At the CAM-B3LYP level, zinc-blende BeSe in F-43m (-1.2% biaxial strain in the (111) plane) shows a V/N of 16.7 Å^3/atom.
At the DD-RSH-CAM level, Y6WO12 in R-3 (-1.2% axial strain in the [0001] direction) shows a calculated band-gap energy of 5.98 eV.
At the GGA-PBEsol level, LiZrRhSn in F-43m (-1.5% biaxial strain parallel to (001)) shows a V/N of 16.1 Å^3/atom.
According to GGA-PBEsol, Sc3Sb2Se in Immm (-1.2% axial strain in the [100] direction) has a V/N of 22.7 Å^3/atom.
At the r²SCAN level, double perovskite NaLa2TaO6 (+2% axial strain in the [100] direction) shows a V/N of 14.0 Å^3/atom.
According to HSE, Ti2TaSb in P4/mmm has a N(E) within ~0.2 eV of EF of 0.531 states/eV per atom and a mean Fermi velocity ⟨vF⟩ of 4.976 10⁵ m/s.
According to SG4, BaLaCu4 in P6/mmm (remark: without LO-TO splitting) has a highest Γ-point phonon frequency of 173 cm-1.
At the rVV10 level, HfZrPtSe6 in P3m1 (under +3.38% shear between [11-20] and [1-100]) shows a N(E) within ~0.2 eV of EF of 0.101 states/eV per atom, a strain energy per atom of 3.920 meV per atom and a shearing stress of 1.501 GPa.
At the PET-OMat-S (machine-learned potential) level, AgCuHgSiTe4 in I-4 shows a V/N of 30.5 Å^3/atom.
At the r2SCAN+rVV10 level, Zn4Se3Te in Pmm2 shows a formation enthalpy of -0.57 eV/atom.
At the r2SCAN+rVV10 level, ScNiCu in Imma shows a N(E) within ~0.2 eV of EF of 0.561 states/eV per atom.
According to PET-OMAD-S (machine-learned potential), YCu3P in I4mm has a VRH shear modulus G of 53.39 GPa, an isotropic Young's modulus in the Voigt–Reuss–Hill (VRH) scheme of 139.0 GPa, a stiffness matrix element C11 of 178.6 GPa, a stiffness matrix element C12 of 82.20 GPa, a stiffness matrix element C13 of 88.00 GPa and a stiffness matrix element C33 of 177.1 GPa.
According to r²SCAN, Sc2HfPt3 in Immm (remark: without LO-TO splitting) has a highest Γ-point phonon frequency of 225 cm-1.
At the HSE06+D3(BJ) level, AgHSe in Aem2 (remark: doubtful: it relaxed to a cell whose proportions differ from the given one's by over 8%) shows a formation enthalpy of 0.00 eV/atom.
According to HSE, HgZn3Se4 in R3m has a calculated band-gap energy of 1.15 eV.
According to GGA-PBEsol, Zn5S4Se in Imm2 has an electron band mass of 0.15 m₀.